Calculated properties

r2SCAN predicts that a phosphorus atom occupying a carbon lattice site in hexagonal Ta2CN (P-6m2, no. 187) (1 in 8) has a density of states within about 0.4 eV of the Fermi level of 0.467 states/eV per atom.
HSE06 predicts that hexagonal Al5Mo (P6322, no. 182) has a density of states within about 0.4 eV of the Fermi level of 0.150 states/eV per atom.